1. a-In-Zn-O (cation ratio In:Zn = 1:2), O atom (neighbours Zn at 1.90 Å (which has 4 O), Zn at 1.98 Å (3 O), Zn at 2.01 Å (4 O), In at 2.36 Å (6 O); 3.77 Å from the defect) at an O vacancy holding one H (charge 0; as H on metal; the missing O was bonded to 1 In and 3 Zn; nearest metals Zn at 2.0 Å, Zn at 2.2 Å, Zn at 2.3 Å, In at 2.4 Å and Zn at 2.7 Å): HSE06 on r²SCAN geometries (remark: a learned potential made the glass; it may ionize in a larger cell; this form is never the stable one in HSE06) integrated s spin density within the atom's PAW sphere 0.007 electrons, n_p↑ − n_p↓ within the atomic PAW sphere 0.060 electrons
2. a-In-Ga-O (cation ratio In:Ga = 3:1), Ga atom (neighbours O at 1.83, 1.84 and 1.88 Å; nearest metal In at 3.14 Å; 1.79 Å from the defect) with the most spin in its sphere at an O vacancy (charge +1; the missing O was bonded to 2 In and 1 Ga; nearest metals Ga at 1.8 Å, In at 2.1 Å, In at 2.7 Å, In at 2.9 Å and In at 3.7 Å): r2SCAN (remark: a learned potential made the glass; this form is never the stable one in HSE06) integrated s spin density within the atom's PAW sphere 0.093 electrons, n_p↑ − n_p↓ within the atomic PAW sphere 0.104 electrons, spin-up minus spin-down d occupation in the atom's PAW sphere 0.006 electrons
3. a-InGaZnO (In:Ga:Zn = 1:2:1), Ga atom (neighbours O at 1.82, 1.84, 1.85 and 1.90 Å; nearest metal Zn at 3.17 Å; 4.66 Å from the defect) at an O vacancy (charge +1; the missing O was bonded to 2 Ga and 1 Zn; nearest metals Zn at 1.8 Å, Ga at 1.8 Å, Ga at 2.9 Å, Ga at 3.2 Å and Ga at 3.2 Å): r2SCAN (remark: a learned potential made the glass; this form is never the stable one in HSE06) integrated s spin density within the atom's PAW sphere 0.002 electrons, n_p↑ − n_p↓ within the atomic PAW sphere 0.002 electrons, spin-up minus spin-down d occupation in the atom's PAW sphere 0.001 electrons
4. non-crystalline InGaZnO4 formed by cooling at 3 kelvin per picosecond, In atom (neighbours O at 2.04, 2.06, 2.13, 2.17 and 2.27 Å; nearest metal Zn at 3.05 Å; 3.22 Å from the defect) at an O vacancy (charge +1; the missing O was bonded to 1 In and 2 Ga; nearest metals Ga at 1.8 Å, Ga at 2.0 Å, In at 2.5 Å, In at 3.2 Å and Ga at 3.7 Å): HSE06 on r²SCAN geometries (remark: a learned potential made the glass; this form is never the stable one in HSE06) integrated s spin density within the atom's PAW sphere -0.002 electrons, n_p↑ − n_p↓ within the atomic PAW sphere -0.002 electrons, spin-up minus spin-down d occupation in the atom's PAW sphere 0.000 electrons
5. a-InGaZnO (In:Ga:Zn = 1:4:1), O atom (neighbours Ga at 1.87 Å (which has 4 O), Ga at 1.89 Å (3 O), Ga at 2.00 Å (4 O); 2.84 Å from the defect) at an O vacancy (charge +1; the missing O was bonded to 3 Ga; nearest metals Ga at 1.7 Å, Ga at 1.9 Å, Ga at 2.6 Å, Zn at 3.4 Å and Ga at 3.4 Å): r2SCAN (remark: a learned potential made the glass; this form is never the stable one in HSE06) integrated s spin density within the atom's PAW sphere 0.007 electrons, n_p↑ − n_p↓ within the atomic PAW sphere 0.089 electrons
6. a-InGaZnO (In:Ga:Zn = 3:2:1), O atom (neighbours Ga at 1.83 Å (which has 4 O), In at 2.09 Å (4 O), In at 2.12 Å (5 O); 2.57 Å from the defect) at an O vacancy holding one H (charge 0; as H on metal; the missing O was bonded to 3 In; nearest metals In at 2.0 Å, In at 2.3 Å, In at 2.5 Å, In at 3.0 Å and In at 3.5 Å): LAK on r²SCAN geometries (remark: a learned potential made the glass; it may ionize in a larger cell; this form is never the stable one in HSE06) integrated s spin density within the atom's PAW sphere 0.005 electrons, n_p↑ − n_p↓ within the atomic PAW sphere 0.035 electrons
7. a-InGaZnO (In:Ga:Zn = 2:3:1), In atom (neighbours O at 2.09, 2.12, 2.19 and 2.39 Å; nearest metal Zn at 2.77 Å; 1.88 Å from the defect) with the most spin in its sphere at an O vacancy (charge +1; the missing O was bonded to 2 In, 1 Ga and 1 Zn; nearest metals Zn at 1.6 Å, In at 1.9 Å, In at 2.4 Å, Ga at 2.6 Å and Ga at 3.7 Å): LAK on r²SCAN geometries (remark: a learned potential made the glass; it may ionize in a larger cell; this form is never the stable one in HSE06) integrated s spin density within the atom's PAW sphere 0.184 electrons, n_p↑ − n_p↓ within the atomic PAW sphere 0.087 electrons, spin-up minus spin-down d occupation in the atom's PAW sphere -0.002 electrons
8. a-In-Ga-O (cation ratio In:Ga = 2:1), In atom (neighbours O at 2.02, 2.10, 2.11, 2.20 and 2.27 Å; nearest metal Ga at 3.17 Å; 5.28 Å from the defect) at an O vacancy (charge +1; the missing O was bonded to 1 In and 2 Ga; nearest metals Ga at 2.1 Å, Ga at 2.5 Å, In at 2.6 Å, In at 3.3 Å and Ga at 3.3 Å): r2SCAN (remark: a learned potential made the glass; it may ionize in a larger cell; this form is never the stable one in HSE06) integrated s spin density within the atom's PAW sphere 0.008 electrons, n_p↑ − n_p↓ within the atomic PAW sphere 0.002 electrons, spin-up minus spin-down d occupation in the atom's PAW sphere 0.000 electrons
9. amorphous Ga-Zn oxide (Ga:Zn = 5:1), O atom (neighbours Ga at 1.78 Å (which has 4 O), Ga at 1.82 Å (4 O); 2.51 Å from the defect) at an O vacancy holding two H (charge +1; as unbonded H and H on metal; the missing O was bonded to 3 Ga; nearest metals Ga at 1.7 Å, Ga at 2.1 Å, Ga at 2.5 Å, Ga at 3.0 Å and Ga at 3.4 Å): HSE06 on r²SCAN geometries (remark: a learned potential made the glass; this form is never the stable one in HSE06) integrated s spin density within the atom's PAW sphere 0.002 electrons, n_p↑ − n_p↓ within the atomic PAW sphere 0.061 electrons
10. amorphous Ga2O3, Ga atom (neighbours O at 1.88, 1.89, 1.95, 1.95 and 2.07 Å; nearest metal Ga at 2.84 Å; 4.44 Å from the defect) at an O vacancy holding one H (charge 0; as H on metal; the missing O was bonded to 3 Ga; nearest metals Ga at 1.9 Å, Ga at 2.0 Å, Ga at 3.0 Å, Ga at 3.0 Å and Ga at 3.0 Å): HSE06 on r²SCAN geometries (remark: a learned potential made the glass; this form is never the stable one in HSE06) integrated s spin density within the atom's PAW sphere 0.004 electrons, n_p↑ − n_p↓ within the atomic PAW sphere 0.003 electrons, spin-up minus spin-down d occupation in the atom's PAW sphere 0.001 electrons
11. a-In-Zn-O (cation ratio In:Zn = 1:5), Zn atom (neighbours O at 1.86, 1.90 and 1.95 Å; nearest metal Zn at 2.68 Å; 2.42 Å from the defect) at an O vacancy (charge +1; the missing O was bonded to 1 In and 3 Zn; nearest metals Zn at 2.0 Å, In at 2.0 Å, Zn at 2.3 Å, Zn at 2.4 Å and Zn at 3.6 Å): LAK on r²SCAN geometries (remark: a learned potential made the glass; this form is never the stable one in HSE06) integrated s spin density within the atom's PAW sphere 0.000 electrons, n_p↑ − n_p↓ within the atomic PAW sphere 0.009 electrons, spin-up minus spin-down d occupation in the atom's PAW sphere 0.009 electrons
12. a-InGaZnO (In:Ga:Zn = 1:1:2), Zn atom (neighbours O at 1.90, 1.92, 1.94 and 2.05 Å; nearest metal Zn at 3.01 Å; 5.85 Å from the defect) at interstitial H (charge 0; as H on metal; nearest metals Zn at 1.7 Å, In at 1.8 Å, Zn at 2.7 Å, Ga at 3.3 Å and In at 3.4 Å): r2SCAN (remark: a learned potential made the glass; the structure isn't a minimum in HSE06; this form is never the stable one in HSE06) integrated s spin density within the atom's PAW sphere -0.004 electrons, n_p↑ − n_p↓ within the atomic PAW sphere 0.001 electrons, spin-up minus spin-down d occupation in the atom's PAW sphere 0.028 electrons
13. a-Ga-Zn-O (cation ratio Ga:Zn = 1:1), O atom (neighbours Ga at 1.90 Å (which has 3 O), Zn at 1.93 Å (3 O), Zn at 2.03 Å (4 O), Zn at 2.22 Å (6 O); 2.54 Å from the defect) at an O vacancy (charge +1; the missing O was bonded to 2 Ga and 2 Zn; nearest metals Ga at 1.8 Å, Ga at 1.8 Å, Zn at 2.3 Å, Zn at 2.4 Å and Zn at 3.5 Å): LAK on r²SCAN geometries (remark: a learned potential made the glass; this form is never the stable one in HSE06) integrated s spin density within the atom's PAW sphere 0.009 electrons, n_p↑ − n_p↓ within the atomic PAW sphere 0.085 electrons
14. a-Ga-Zn-O (cation ratio Ga:Zn = 1:5), O atom (neighbours Zn at 1.96 Å (which has 4 O), Zn at 1.98 Å (4 O), Zn at 1.99 Å (3 O), Zn at 2.09 Å (4 O); 3.19 Å from the defect) at an O vacancy holding one H (charge 0; as H on metal; the missing O was bonded to 5 Zn; nearest metals Zn at 2.0 Å, Zn at 2.2 Å, Zn at 2.2 Å, Zn at 2.4 Å and Zn at 2.4 Å): HSE06 on r²SCAN geometries (remark: a learned potential made the glass; it may ionize in a larger cell; this form is never the stable one in HSE06) integrated s spin density within the atom's PAW sphere 0.005 electrons, n_p↑ − n_p↓ within the atomic PAW sphere 0.025 electrons
15. a-Ga-Zn-O (cation ratio Ga:Zn = 2:1), H atom (neighbours Ga at 1.63 Å (which has 3 O), Ga at 1.84 Å (3 O); nearest O at 2.65 and 2.76 Å) at an O vacancy holding one H (charge 0; as H on metal; the missing O was bonded to 3 Ga; nearest metals Ga at 1.6 Å, Ga at 1.9 Å, Ga at 2.1 Å, Ga at 3.6 Å and Ga at 3.6 Å): r2SCAN (remark: a learned potential made the glass; this form is never the stable one in HSE06) integrated s spin density within the atom's PAW sphere 0.031 electrons
16. a-In-Ga-O (cation ratio In:Ga = 1:1), O atom (neighbours Ga at 1.95 Å (which has 5 O), In at 2.03 Å (3 O), In at 2.17 Å (5 O); 2.75 Å from the defect) at an O vacancy (charge +1; the missing O was bonded to 1 In and 2 Ga; nearest metals In at 1.5 Å, Ga at 1.8 Å, Ga at 3.5 Å, Ga at 3.5 Å and In at 3.5 Å): r2SCAN (remark: a learned potential made the glass; this form is never the stable one in HSE06) integrated s spin density within the atom's PAW sphere 0.003 electrons, n_p↑ − n_p↓ within the atomic PAW sphere 0.054 electrons
17. a-In-Ga-O (cation ratio In:Ga = 1:5), In atom (neighbours O at 2.08, 2.10, 2.27 and 2.46 Å; H at 2.19 Å; nearest metal Ga at 2.67 Å; 1.89 Å from the defect) at an O vacancy holding one H (charge 0; as H on metal; the missing O was bonded to 1 In and 2 Ga; nearest metals In at 1.9 Å, Ga at 2.0 Å, Ga at 2.3 Å, Ga at 3.2 Å and Ga at 3.6 Å): LAK on r²SCAN geometries (remark: a learned potential made the glass; this form is never the stable one in HSE06) integrated s spin density within the atom's PAW sphere 0.084 electrons, n_p↑ − n_p↓ within the atomic PAW sphere 0.073 electrons, spin-up minus spin-down d occupation in the atom's PAW sphere 0.010 electrons
18. a-InGaZnO (In:Ga:Zn = 1:3:2), O atom (neighbours Ga at 1.86 Å (which has 4 O), Zn at 1.94 Å (4 O), Zn at 1.94 Å (4 O), In at 2.40 Å (4 O); 3.21 Å from the defect) at an O vacancy holding one H (charge 0; as H on metal; the missing O was bonded to 2 In and 1 Ga; nearest metals In at 1.7 Å, In at 2.0 Å, Ga at 2.2 Å, Zn at 3.4 Å and Zn at 3.5 Å): HSE06 on r²SCAN geometries (remark: a learned potential made the glass; this form is never the stable one in HSE06) integrated s spin density within the atom's PAW sphere 0.007 electrons, n_p↑ − n_p↓ within the atomic PAW sphere 0.052 electrons
19. a-InGaZnO (In:Ga:Zn = 5:1:6), O atom (neighbours Zn at 1.93 Å (which has 4 O), Zn at 1.94 Å (4 O), In at 2.17 Å (5 O), In at 2.44 Å (6 O); 2.37 Å from the defect) at interstitial H (charge 0; as H on metal; nearest metals Zn at 1.8 Å, Zn at 1.8 Å, In at 2.1 Å, Zn at 2.9 Å and In at 3.5 Å): HSE06 on r²SCAN geometries (remark: a learned potential made the glass; the structure isn't a minimum in HSE06; this form is never the stable one in HSE06) integrated s spin density within the atom's PAW sphere 0.004 electrons, n_p↑ − n_p↓ within the atomic PAW sphere 0.127 electrons
20. a-InGaZnO (In:Ga:Zn = 4:1:1), O atom (neighbours In at 2.07 Å (which has 5 O), In at 2.08 Å (5 O), In at 2.14 Å (6 O); 2.42 Å from the defect) at an O vacancy (charge +1; the missing O was bonded to 3 In and 1 Zn; nearest metals In at 2.0 Å, In at 2.3 Å, Zn at 2.4 Å, In at 2.4 Å and Zn at 3.2 Å): r2SCAN (remark: a learned potential made the glass; it may ionize in a larger cell; this form is never the stable one in HSE06) integrated s spin density within the atom's PAW sphere 0.005 electrons, n_p↑ − n_p↓ within the atomic PAW sphere 0.036 electrons
21. a-Ga-Zn-O (cation ratio Ga:Zn = 1:2), H atom (neighbours Ga at 1.69 Å (which has 3 O), Zn at 1.75 Å (3 O); nearest O at 2.65 and 2.75 Å) at an O vacancy holding one H (charge 0; as H on metal; the missing O was bonded to 1 Ga and 2 Zn; nearest metals Ga at 1.8 Å, Zn at 1.9 Å, Zn at 2.1 Å, Zn at 3.0 Å and Ga at 3.4 Å): LAK on r²SCAN geometries (remark: a learned potential made the glass; this form is never the stable one in HSE06) integrated s spin density within the atom's PAW sphere 0.000 electrons
22. a-InGaZnO (In:Ga:Zn = 4:2:3), In atom (neighbours O at 2.13, 2.20, 2.21, 2.26, 2.26 and 2.33 Å; nearest metal Zn at 3.10 Å; 4.94 Å from the defect) at an O vacancy (charge +1; the missing O was bonded to 3 In and 1 Zn; nearest metals Zn at 2.0 Å, In at 2.1 Å, In at 2.5 Å, In at 3.0 Å and Zn at 3.6 Å): HSE06 on r²SCAN geometries (remark: a learned potential made the glass; it may ionize in a larger cell; this form is never the stable one in HSE06) integrated s spin density within the atom's PAW sphere 0.007 electrons, n_p↑ − n_p↓ within the atomic PAW sphere 0.004 electrons, spin-up minus spin-down d occupation in the atom's PAW sphere 0.001 electrons
23. amorphous In-Ga oxide (In:Ga = 1:2), In atom (neighbours O at 2.04, 2.13, 2.13, 2.15 and 2.16 Å; nearest metal Ga at 3.01 Å; 4.63 Å from the defect) at an O vacancy (charge +1; the missing O was bonded to 3 Ga; nearest metals Ga at 1.8 Å, Ga at 2.0 Å, Ga at 2.2 Å, In at 3.3 Å and Ga at 3.4 Å): LAK on r²SCAN geometries (remark: a learned potential made the glass; this form is never the stable one in HSE06) integrated s spin density within the atom's PAW sphere 0.002 electrons, n_p↑ − n_p↓ within the atomic PAW sphere 0.002 electrons, spin-up minus spin-down d occupation in the atom's PAW sphere 0.001 electrons
24. a-In-Zn-O (cation ratio In:Zn = 1:1), In atom (neighbours O at 2.14, 2.16, 2.19, 2.30, 2.37 and 2.40 Å; nearest metal Zn at 3.27 Å; 4.62 Å from the defect) at an O vacancy (charge +1; the missing O was bonded to 2 In and 1 Zn; nearest metals In at 1.9 Å, In at 2.0 Å, Zn at 2.1 Å, Zn at 3.4 Å and Zn at 3.4 Å): r2SCAN (remark: a learned potential made the glass; it may ionize in a larger cell; this form is never the stable one in HSE06) integrated s spin density within the atom's PAW sphere 0.003 electrons, n_p↑ − n_p↓ within the atomic PAW sphere 0.001 electrons, spin-up minus spin-down d occupation in the atom's PAW sphere 0.000 electrons